Calculated properties

formula, space group, theory, remark, energy of mixing from Cd3F2Br4 and Zn3F2Br4 in the I4/mmm structure [meV/atom]
ZnCd2F2Br4, I4/mmm, DFT (PBEsol), doubtful: the cell and its end members may not have kept one structure, 17.20
Zn2CdF2Br4, I4/mmm, HSE06 hybrid DFT, doubtful: it includes the strain energy of another functional's geometry, -7.292